{"compound": "cubic Ag4SnBi", "space_group": "F-43m", "system": "neutral Sn vacancy, 24-atom supercell, referenced to the pure elements", "method": "r2SCAN+SOC", "remark": "doubtful: it includes the strain energy of another functional's geometry", "defect formation enthalpy ΔHf [eV]": 0.16}